{"formula": "In4NPAs2", "sg": "P-42m", "case": "point defect Ge_{As}, 1 of 8 replaced", "xc": "r²SCAN+SOC", "electronic DOS in a window of about ±0.4 eV centered on the Fermi energy [states/eV per atom]": 0.160}
{"formula": "NbRh", "sg": "P4/mmm", "case": "Pd substituting for Rh, 6.25% Pd", "xc": "HSE06", "electronic DOS in a window of about ±0.4 eV centered on the Fermi energy [states/eV per atom]": 0.657}
{"formula": "RhIn5", "sg": "Pmma", "case": "neutral N interstitial, 24-atom cell", "xc": "AM05", "electronic DOS in a window of about ±0.4 eV centered on the Fermi energy [states/eV per atom]": 0.379}
{"formula": "La-Y-Cu compound LaYCu2", "sg": "Fm-3m", "xc": "TM", "electronic DOS in a window of about ±0.4 eV centered on the Fermi energy [states/eV per atom]": 0.926}